Calculated properties

Calculations on vanadium trialuminide in I4/mmm, #139 (D022 structure, shear on the (001) plane in the [010] direction, remaining stresses relaxed to zero) with r2SCAN yield a lowest phonon frequency at 14% shear strain (small-supercell wavevectors, translational modes excluded, negative if imaginary) of 3.39 THz and a lowest phonon frequency at 21% shear strain (small-supercell wavevectors, translational modes excluded, negative if imaginary) of 0.41 THz. With r2SCAN with a full core hole, we obtain for an O atom (of a hydroxyl; neighbours Ga at 1.88 Å (which has 4 O), Zn at 2.00 Å (5 O); H at 0.966 Å; 0.97 Å from the defect) at interstitial H (charge +1; as a hydroxyl; nearest metals Ga at 2.4 Å, Zn at 2.4 Å, Ga at 3.0 Å, Zn at 3.1 Å and Zn at 3.5 Å) in amorphous Ga-Zn oxide (Ga:Zn = 1:1) (remark: such values missed their lab check; a learned potential made the glass) a ΔE$_{onset}$ (O K-edge XAS, relative to the same atom without the defect) of 0.69 eV and a shift of the intensity-weighted mean energy of the O K-edge absorption vs. the same atom with the defect absent of 0.73 eV. With r2SCAN, we obtain for a Pd-for-Te substitution in α-tellurium dioxide (remark: this charge state isn't settled) a nearest-neighbour Pd–O distance, charge state 0 of 1.93 Å, a Pd off-site displacement, q = 0 of 0.23 Å, a nearest-neighbour Pd–O distance, charge state -1 of 1.96 Å, a Pd off-site displacement, q = -1 of 0.44 Å, a nearest-neighbour Pd–O distance, charge state -2 of 2.02 Å and a Pd off-site displacement, q = -2 of 0.62 Å. Calculations on Zr on La's site next to a vacancy of O in hexagonal La2O3 in P-3m1 (charge -2, spin 3/2, on the O site with 4 La at a mean 2.39 Å, about C3v symmetry, nucleus: La with 6 O at 2.39 to 2.99 Å, with the most spin, mean of 3 alike) with r2SCAN on HSE06 geometries yield a Voronoi spin population of the atom of 0.452 electrons. Calculations on SiBr3N(CH3)2 adsorbed on Mo/Si-terminated tetragonal MoSi2(110) with rev-vdW-DF2 (remark: an adsorbate has partly split) yield an adsorption-induced change in zero-point energy of -0.01 eV, a net QTAIM charge on the adsorbate of -0.77 e, a work-function difference between the surface with and without the adsorbate, one adsorbate per 1.25 nm² of -0.21 eV and a harmonic ν$_{max}$ of the adsorbate of 3045 cm^-1. With r2SCAN+rVV10, we obtain for the surface obtained by adsorbing 0.9 HBr per nm² on bare a-Al$_2$O$_3$ (surface unit cell of 1.11 nm²) (remark: a rebuilt layer, which a real surface needn't reach; one patch of a glass that a learned potential made) a change in vacuum level on surface modification, aligned to the potential in the slab interior of 0.31 eV. Calculations on a C atom (in C2H6In; bonded to 3 H and In; one of 2 alike) of the adsorbed product of the step N-H* + InMe3 → N-InMe2* + CH4 on Si(100)-2×1 surface saturated with H–Si–Si–NH$_2$ dimers, all oriented the same way within a row (adsorbed at a surface density of 0.85 × 10¹⁴ per cm²) with r2SCAN ΔSCF on r2SCAN+rVV10 geometries (remark: its lab check passed, but had no case like this; the product may have lower forms) yield an E$_B$(C 1s) (adsorbate-free surface E$_{vac}$ = 0, calibrated to one experimental line) of 287.94 eV. With r2SCAN, we obtain for Mn at the Ir(111)/TiN(111) coincidence interface with N-terminated TiN (optimal segregation site, A = 1.02 nm² per solute, coincidence lattice of 16:13 surface meshes, azimuthal rotation 13.9°, TiN strained by 0.8% and 0.8%) (remark: an idealized interface, with no sites tried inside the TiN) a d$_{min}$(Mn-N) at the Mn solute of 2.20 Å, a d$_{min}$(Mn-Ir) at the Mn solute of 2.55 Å, a d$_{min}$(Mn-Ti) at the Mn solute of 2.89 Å, a Bader charge of the Mn solute of 1.13 e, a m$_{Hirshfeld}$ of the Mn solute of 3.69 Bohr magnetons and a Voronoi volume of the Mn solute of 13.9 Å³. Calculations on a free-standing (110) nanofilm (thickness 1.88 nm) of platinum dialuminide in Fm$\bar{3}$m, #225 (9-layer slab) with r2SCAN yield a relaxed interlayer distance between layers 1 and 2 from the top of 1.991 Å, a relaxed interlayer distance between layers 2 and 3 from the top of 2.081 Å and a relaxed interlayer distance between layers 3 and 4 from the top of 2.086 Å. Calculations on the gas-phase silylation Nb(CH3)3Cl2 + Si2H6 → Nb(SiH3)(CH3)2Cl2 + SiH3CH3 with transition-state theory with Eckart tunneling on PBE0-D3(BJ)//ωB97X-D3(BJ) (remark: not checked against measurements) yield a base-10 logarithm of the limiting high-pressure rate constant k$_∞$ in cm³ molecule⁻¹ s⁻¹ at 100 °C of -32.8, a base-10 logarithm of the limiting high-pressure rate constant k$_∞$ in cm³ molecule⁻¹ s⁻¹ at 200 °C of -29.3, a base-10 logarithm of the limiting high-pressure rate constant k$_∞$ in cm³ molecule⁻¹ s⁻¹ at 300 °C of -27.0 and a base-10 logarithm of the limiting high-pressure rate constant k$_∞$ in cm³ molecule⁻¹ s⁻¹ at 400 °C of -25.3. Calculations on gaseous Co(acac)2 (name: bis(acetylacetonato)cobalt) with binary-encounter-Bethe (BEB) theory on G0W0 levels//ωB97X-D3(BJ) (remark: not checked against measurements) yield a total electron-impact ionization cross section at 70 eV of 34.6 Å², a total electron-impact ionization cross section at 100 eV of 34.6 Å², a total electron-impact ionization cross section at 200 eV of 28.9 Å², a total electron-impact ionization cross section at 500 eV of 17.8 Å² and a total electron-impact ionization cross section at 1000 eV of 11.0 Å². Calculations on the band of the symmetric N-H stretch of hydrogen-bonded NH2 bonded to Ru and Si (one mode per cell) at the reacting site after the step Ru(chd)(CO)3 → Ru(chd)(CO)2* + CO (chd = 1,3-cyclohexadiene) on β-Si3N4(0001) with 6.0 NH2 and 6.0 NH per nm² (1.5 nm² cell) with r2SCAN+rVV10 (remark: such values missed their lab check in r2SCAN+rVV10; the product may have lower forms; rough for a hydrogen-bonded group) yield a band position with Morse anharmonic correction of 3226 cm^-1.